Calculations on P hopping between interstitial positions in baddeleyite-type HfO2 (path: the lowest for long-range travel within one plane, charge -1) with r2SCAN (remark: not checked against measurements) yield a lowest eigenvalue of the saddle-point elastic dipole tensor relative to the orientation-averaged ground state (positive for lattice expansion) of 3.4 eV, a ΔP_2 (ΔP_1 ≤ ΔP_2 ≤ ΔP_3), principal values of the saddle-point elastic dipole minus the orientation-averaged ground-state dipole, positive = expansive of 18.4 eV and a largest eigenvalue of ΔP_ij = P_ij(saddle) − ⟨P_ij(ground state)⟩ averaged over orientations (positive for lattice expansion) of 22.3 eV.

With r2SCAN, we obtain for Ga hopping between interstitial positions in 4H-SiC (path: the lowest for long-range travel within one plane, charge +1) (remark: a rival form or path lies close; not checked against measurements) a lowest eigenvalue of the saddle-point elastic dipole tensor relative to the orientation-averaged ground state (positive for lattice expansion) of -0.9 eV, a ΔP_2 (ΔP_1 ≤ ΔP_2 ≤ ΔP_3), principal values of the saddle-point elastic dipole minus the orientation-averaged ground-state dipole, positive = expansive of 1.7 eV and a largest eigenvalue of ΔP_ij = P_ij(saddle) − ⟨P_ij(ground state)⟩ averaged over orientations (positive for lattice expansion) of 8.2 eV.

With HSE06, we obtain for Ge hopping between interstitial positions in diamond (C) (path: the lowest for long-range travel, charge +2) (remark: a rival form or path lies close; the same calculation in r2SCAN missed its lab check) a lowest eigenvalue of the saddle-point elastic dipole tensor relative to the orientation-averaged ground state (positive for lattice expansion) of -37.1 eV, a ΔP_2 (ΔP_1 ≤ ΔP_2 ≤ ΔP_3), principal values of the saddle-point elastic dipole minus the orientation-averaged ground-state dipole, positive = expansive of -2.9 eV and a largest eigenvalue of ΔP_ij = P_ij(saddle) − ⟨P_ij(ground state)⟩ averaged over orientations (positive for lattice expansion) of 34.3 eV.